Computed values

zircon-type HfSiO4, Si-vacancy pair (Si_Hf–V_O), charge +1, spin 1/2, about Cs symmetry, nucleus: Si with 3 O at 1.62 to 1.63 Å, with the most spin; PBEsol on HSE06 geometries (remark: this charge is never the stable one); N↑ − N↓ in the atom's Voronoi cell 0.551 electrons
aqueous cleavage of the Ge-O bond of Ge(GeH3)(OH)2-OGeH3 (a cluster model of germanium's native oxide) by HF with H3O⁺, 3 additional explicit water molecules, 1 M preassociated etchant, associative pathway; ωB97M-V/SMD//B3LYP-D4 (remark: this method missed its lab check); electronic energy ΔE of the product complex referenced to the free reactants -76.9 kJ mol⁻¹
product complex of the gas-phase ligand exchange Mo((CH3)3CN)2Cl2 + AlH3 → MoH((CH3)3CN)2Cl + AlH2Cl, spin multiplicity 1; PBE0-D3(BJ)//ωB97X-D3(BJ) (remark: not checked against measurements); relative enthalpy ΔH at 298 K (isolated reactants taken as zero) -185.5 kJ mol⁻¹
bare monoclinic HfO2(001), surface Hf atom (bonded to 5 O, and to C of the adsorbate; 0.8 Å below the adsorbate-free surface's top heavy atom) beside intact adsorbed SiMe4, coverage 0.95 per nm²; r2SCAN ΔSCF on r2SCAN+rVV10 geometries (remark: its lab check passed, but had no case like this; the surface is metastable, as it has a lower form; its calibration, in a metal, may not carry over; less sure for a transition metal in a compound); Hf 4f7/2 core ionization energy (relative to the vacuum level of the surface with no adsorbate, calibrated using one experimental peak) 22.23 eV
cubic rocksalt (B1) GaN with beryllium and tin substituting 8.33% and 8.33% of the cations, respectively, fully relaxed Ga40Be4Sn4N48 supercell, one special quasi-random structure; LDA (remark: the same calculation in r2SCAN+rVV10 missed its lab check); ΔE relative to wurtzite 789.7 meV per formula unit
amorphous oxide with a metal composition of In:Ga:Zn = 3:1:1, O atom (bonded to 2 In and 2 Ga; 3.02 Å from the defect) at an O vacancy holding one H (charge -1; as H on metal; the missing O was bonded to 2 In and 1 Ga; nearest metals In at 2.0 Å, Ga at 2.2 Å, In at 2.3 Å, In at 3.4 Å and Ga at 3.6 Å); LAK on r2SCAN geometries (remark: such values missed their lab check; a learned potential made the glass; metals trap two of the electrons, and in HSE06 such forms are almost never as stable as charge +1); nuclear quadrupole coupling constant C_Q of ¹⁷O 4.20 MHz
C on O's site with added H near the interface of amorphous Al2O3 on β-Ga2O3(-201), distance into β-Ga2O3 from interface 1: 0.8 Å; HISS (remark: one site in one model; the passivant doesn't stay bonded at the defect; the same calculation in HSE06 missed its lab check); (+1/-1) charge-state transition level above the valence-band edge of β-Ga2O3 3.51 eV
RP Sr4Zr3O10, biaxially strained (001) film, ε = -2%, space group P21/c; PBEsol (remark: not checked against measurements; the Ruddlesden-Popper cell can't hold tilts that may lower it); strain energy E_strain relative to the zero-stress cell 140.3 meV per formula unit; mean in-plane stress (positive for tension) -4.5 GPa
Si dangling bond back-bonded to three O atoms near the interface of SiO2 on Si0.75Ge0.25(110) strained to Si, 4.3 Å into the amorphous SiO2 from interface 2, total charge 0, reaction: Si-Cl + H2O → Si-OH + HCl; HISS (remark: one path at one site in one model; an end point may not be fully relaxed; the path dips below its start; not checked against measurements); forward reaction barrier 1.01 eV; ΔE = E_final − E_initial 0.45 eV
amorphous gallium zinc oxide with an atomic Ga:Zn ratio of 1:1, Zn atom (bonded to 4 O; to 5 O without the defect; 3.76 Å from the defect) at interstitial H (charge -1; as H on metal; nearest metals Ga at 1.5 Å, Zn at 2.1 Å, Ga at 2.7 Å, Zn at 2.9 Å and Ga at 3.1 Å); r2SCAN (remark: not checked against measurements; a learned potential made the glass; usually not the lowest form at this charge; includes a lasting rearrangement of the glass; without the cell's charged background, about 0.2 eV higher per unit of positive charge; with the core hole its sign may differ); Zn 1s BE shift (initial state only) vs. mean Zn BE of the defect-free film 0.30 eV; initial-state contribution to the Zn 1s binding energy shift, referenced to the same atom with no defect present 0.16 eV
one Bi atom on free-standing pristine monolayer 1T-ZrS2; rev-vdW-DF2 on r2SCAN+rVV10 geometries (remark: not checked against measurements; may not be converged); trans-sheet penetration energy barrier measured from the deepest adsorption or binding site 3.00 eV
amorphous oxide with a metal composition of In:Ga:Zn = 1:4:1, O atom (bonded to 1 In and 2 Ga; 3.75 Å from the defect) at interstitial H (charge -1; as a hydroxyl; nearest metals Ga at 2.5 Å, Zn at 2.5 Å, Ga at 2.5 Å, Ga at 2.5 Å and Ga at 2.7 Å); LAK on r2SCAN geometries (remark: such values missed their lab check; a learned potential made the glass; metals trap two of the electrons, and in HSE06 such forms are almost never as stable as charge +1; includes a lasting rearrangement of the glass); nuclear quadrupole coupling constant C_Q of ¹⁷O 5.63 MHz
chlorine-passivated Si(100)-2×1 surface with a single Cl on every dimer atom, surface Si atom (bonded to Cl and 2 Si, and to F of the adsorbate; 1.9 Å below the adsorbate-free surface's top heavy atom; one of 2 alike) beside reacted SF4 (split into F2S (with no bond to the surface) and 2 × F (on Si)), adsorbed at an areal density of 0.85/nm²; r2SCAN+rVV10 (remark: other products may be lower); bond length d(Si-Cl) 2.03 Å; bonded Si–Si distance 2.33 Å; Si–F bond length to the adsorbate 1.62 Å
gaseous RuH(C6H6)F; ωB97X-D3(BJ); dipole moment 5.82 D
α-cristobalite SiO2(101) with 4.9 single silanols per nm², band of the O-H stretch of OH bonded to Si (one mode per cell) at the reacting site before the step O-MoOCl3* + H → O-MoOCl2* + HCl (earlier: MoOCl4 binds at O-H and loses Cl as HCl), 1.6 nm² cell; PBEsol (remark: not checked against measurements); infrared intensity I⊥ (per cell, field perpendicular to the surface plane) 9.1 km/mol
clean Cu(111), C atom (bonded to H, N and 2 C; one of 2 alike) of intact adsorbed (di-sec-butylamino)silane, adsorbed at an areal density of 1.14/nm²; PBEsol ΔSCF on r2SCAN+rVV10 geometries (remark: its lab check passed, but had no case like this; the hole is probably overscreened in this small cell); BE(C 1s) relative to the Fermi edge with single-line experimental calibration 285.65 eV
O2 on unterminated 4H-SiC(11-20), intact molecule, surface coverage 0.93 nm^-2; r2SCAN+rVV10; min. d(O–Si), adsorbate O to surface Si 1.72 Å; min. d(O–C), adsorbate O to surface C 1.42 Å; largest change in O-O bond length on adsorption 0.307 Å
a single H adatom on Os(0001); transition-state theory on r2SCAN+rVV10 (remark: this method missed its lab check on barriers); site-to-site jump frequency per path along the easiest direction at 25 °C 1.7e+11 s⁻¹; site-to-site jump frequency per path along the easiest direction at 100 °C 4.2e+11 s⁻¹
uncoated RuAl(110) substrate, ordered monolayer of the thiol C12H23F3S (R-SH → RS* + ½ H2, R = 12,12,12-trifluorododecyl), 3.19 molecules/nm², 2 per cell; rev-vdW-DF2 (remark: this kind of calculation missed its lab check; r2SCAN+rVV10's magnetism here may be an artefact; such changes were mostly too negative); work function shift ΔΦ on coating -0.09 eV
SiH3Cl* → SiH3* + Cl* on I-precovered, Si-terminated Mo3Si(110) (5.9 I/nm²), 1.35 nm² surface supercell; harmonic transition-state theory on rev-vdW-DF2 (remark: this method missed its lab check on clean surfaces' barriers); log10 of the forward rate constant in s⁻¹ at 200 °C -3.2; log10 of the forward rate constant in s⁻¹ at 300 °C -0.9; log10 of the forward rate constant in s⁻¹ at 400 °C 0.8; log₁₀ of the reaction probability per gas-surface collision at 300 °C, without blocking by the layer -14.0
EtOH adsorbed on fluorinated bixbyite In2O3(111), with 10.1 F per nm², intact molecule, surface coverage 0.56 nm^-2; RPBE-D3//r2SCAN+rVV10 (remark: not checked against measurements; one of several forms of this termination; a bond of the surface opens); adsorbate binding energy Eb (more negative = stronger binding) -1.15 eV
Ru2Al3 in I4/mmm, Os on Al's site, the lowest of the inequivalent sites; r2SCAN; net Bader charge of osmium -0.32 e; local magnetic moment on Os 1.29 μ_B; V_rel 2.3 Å3; minimum Os-Ru distance 2.65 Å; minimum Os-Al distance 2.80 Å
Al(CH3CH(CH2)CH3)3 adsorbed on Al/Sc-terminated Al3Sc(111) precovered with 6.9 Cl per nm², 2.03 nm² surface supercell; optB88-vdW//rev-vdW-DF2 (remark: the same calculation in rev-vdW-DF2 missed its lab check on clean surfaces); adsorption energy ΔE_ads (exothermic negative) -1.21 eV
Al- and P-codoped o-Hf0.5Zr0.5O2 (Pca2₁), Al at 3.12% and P at 3.12% of the cation sublattice, cell relaxed to zero stress, single Hf15Zr15AlPO64 SQS, all units switched together via the tetragonal structure; r2SCAN+rVV10 (remark: this method missed its lab check; the tetragonal structure is distorted; real films switch at far lower fields); Ec (intrinsic, max. path slope, forward) 43.6 MV/cm; intrinsic Ec from the steepest slope of the path (backward) 18.2 MV/cm
bare AlN(10-10), ordered monolayer of the thiol C4H10S (R-SH → RS* + H*, R = butyl, H* on a surface anion), 4.32 molecules per nm², 2 per cell; rev-vdW-DF2 (remark: this kind of calculation missed its lab check); molecular layer thickness, taken as the vertical distance from the uncoated surface's top atom to the layer's top atom, H not counted 6.4 Å
bulk solid CdF2 in Fm-3m, etch reaction CdF2(s) + NH3(g) → CdF2(NH3)(g); ωB97M-V//r2SCAN+rVV10 (remark: only r2SCAN+rVV10 has a lab check's verdict); overall ΔE per removed atom 2.40 eV
Ta2Si in I4/mcm, free-standing 0.41 nm thick (100) film, 4 atomic layers, both faces Si-terminated; r2SCAN; g(EF), electronic density of states per atom at the Fermi level 0.880 states/(eV atom)
InAl3As4 in P-43m, Mo on In's site, an ordered alloy; DD-RSH-CAM; ZPL of the conduction-band-to-defect transition (initial charge state +1) 1.22 eV; Franck–Condon shift for electron capture at charge +1 0.22 eV; average vibrational quantum for electron capture by a centre of charge +1 28 meV; lower bound to the Huang-Rhys S factor for electron capture at a centre in charge state +1 8.0; classical barrier for nonradiative electron capture in the +1 charge state 1.12 eV; peak emission energy Eem for electron capture at charge +1 (if radiative) 1.00 eV
amorphous In-Ga-Zn oxide (In:Ga:Zn = 1:3:6), Ga atom (bonded to 4 O; 3.03 Å from the defect) at interstitial H (charge -1; as a hydroxyl; nearest metals Ga at 2.5 Å, Zn at 2.5 Å, In at 3.0 Å, In at 3.0 Å and Ga at 3.0 Å); r2SCAN (remark: not checked against measurements; a learned potential made the glass; it may ionize in a larger cell; metals trap two of the electrons, and in HSE06 such forms are almost never as stable as charge +1; without the cell's charged background, about 0.2 eV higher per unit of positive charge; with the core hole its sign may differ); Ga 1s BE shift (initial state only) vs. mean Ga BE of the defect-free film -0.39 eV; initial-state contribution to the Ga 1s binding energy shift, referenced to the same atom with no defect present 0.14 eV
Rh in Fm-3m, stretched along [211], otherwise unconstrained; r2SCAN (remark: not checked against measurements; run without spin, though a magnetic state lies lower at the highest stress; approximate; only a few wavevectors were tested); σ_true at first loss of stability (by phonon softening) 24.1 GPa; nominal tensile strain at the onset of instability 7.9 %
ZnO, Ag-vacancy pair (Ag_Zn–V_O), charge +2, spin 1/2, about Cs symmetry, nucleus: Ag with 3 O at 2.04 to 2.13 Å, part of the defect and with the most spin; r2SCAN on HSE06 geometries (remark: transition-metal guests' couplings missed their lab check; the orbital term is left out, and may be large); isotropic ¹⁰⁷Ag hf constant 54.4 MHz; (A∥ − A_iso)/2 for ¹⁰⁷Ag 22.1 MHz
loss of one H atom from adsorbed CH3CCH2 to the surface, forming CH3CCH* and H*, on Al-terminated Ni2Al3(10-11); optB88-vdW//rev-vdW-DF2 (remark: not checked against measurements); energy change of the surface reaction, each species adsorbed on its own -0.46 eV